| formula | case | theory | remark | result |
|---|---|---|---|---|
| gaseous HfCl4(OMe2) | name: tetrachloro(dimethyl ether)hafnium | r2SCAN-D4//ωB97X-D3(BJ) | not checked against measurements | ionization energy without geometry relaxation 10.15 eV; adiabatic ionisation energy 9.59 eV; vertical electron affinity (VEA) 0.37 eV; adiabatic electron affinity (AEA) 0.68 eV; anion vertical electron detachment energy (VEDE) 1.50 eV |
| gaseous BH3(NHMe2) | name: (dimethylamine)trihydridoboron | ωB97M-V//ωB97X-D3(BJ) | not checked against measurements | ionization energy without geometry relaxation 10.38 eV; adiabatic ionisation energy 8.85 eV |
| gaseous GeCl3(acac) | name: (acetylacetonato)trichlorogermane | B2GP-PLYP-D3(BJ)//ωB97X-D3(BJ) | not checked against measurements | ionization energy without geometry relaxation 9.76 eV; adiabatic ionization energy (AIE) including structural rearrangement of the cation 9.01 eV; vertical electron affinity (VEA) 0.79 eV; adiabatic electron affinity (AEA) 1.38 eV; anion vertical electron detachment energy (VEDE) 1.84 eV |
| gaseous Mo(O2CH)2 | name: bis(formato)molybdenum | r2SCAN-D4//ωB97X-D3(BJ) | not checked against measurements | ionization energy without geometry relaxation 8.65 eV; adiabatic ionisation energy 7.83 eV; vertical electron affinity (VEA) 0.37 eV |
| gaseous Se(OH) | name: hydroxoselenium | r2SCAN-D4//ωB97X-D3(BJ) | not checked against measurements | ionization energy without geometry relaxation 9.19 eV; adiabatic ionisation energy 9.08 eV; vertical electron affinity (VEA) 1.47 eV; adiabatic electron affinity (AEA) 1.67 eV; anion vertical electron detachment energy (VEDE) 1.77 eV |
| gaseous Bi(NMe2) | name: (dimethylamido)bismuth | CCSD(T)//ωB97X-D3(BJ) | not checked against measurements; a ground state's spin is unsure | ionization energy without geometry relaxation 6.90 eV; vertical electron affinity (VEA) 0.90 eV; adiabatic electron affinity (AEA) 1.08 eV |
| gaseous ZrH3(SH) | name: trihydrido(sulfanyl)zirconium | CCSD(T)//ωB97X-D3(BJ) | not checked against measurements | ionization energy without geometry relaxation 10.45 eV; adiabatic ionization energy (AIE) including structural rearrangement of the cation 8.14 eV; vertical electron affinity (VEA) 0.73 eV; adiabatic electron affinity (AEA) 1.17 eV; anion vertical electron detachment energy (VEDE) 1.34 eV |
| gaseous FeF(CO)3 | name: tricarbonylfluoroiron | B2GP-PLYP-D3(BJ)//ωB97X-D3(BJ) | not checked against measurements; a ground state's spin is unsure; spin-contaminated | ionization energy without geometry relaxation 8.17 eV; adiabatic ionisation energy 7.56 eV; vertical electron affinity (VEA) 1.36 eV; adiabatic electron affinity (AEA) 2.06 eV |